First-principles data

r2SCAN+D3(BJ)-ATM gives C3H12AlN (R3m) (at 2 GPa) (remark: doubtful) an electron band mass of 1.68 m_0.
r2SCAN predicts that CaGdPTe (No. 160) has an electron band mass of 0.33 m_0.
HSE06+D3 gives 1T-tin(IV) sulfide ([1-100]–[11-20] shear strain: +1.2%) an electron band mass of 0.45 m_0.
r2SCAN+rVV10 gives ZrS3 (P21/m) (-2.25% uniaxial strain along [001], other dimensions held) an electron band mass of 0.77 m_0.
mBJ gives SnGeSi4N8 (Pm) (-1% uniaxial strain along [100]) an electron band mass of 0.50 m_0.
WC predicts that In2Sc3GaN6 (No. 6) has an electron band mass of 0.22 m_0.
PBEsol predicts that CsScS2 (No. 194) (pressure: 1.5 GPa) has an electron band mass of 0.50 m_0.
r2SCAN predicts that C5H5BrClN (No. 29) (pressure: 1.5 GPa) has an electron band mass of 2.77 m_0.